Simulation summary

## Mg₂SnSiAs₄ in I-4
LDA (VWN) results
remark: doubtful: it includes the strain energy of another functional's geometry
ΔE_mix vs. I-42d MgSiAs₂ and I-42d MgSnAs₂: 2.190 meV per atom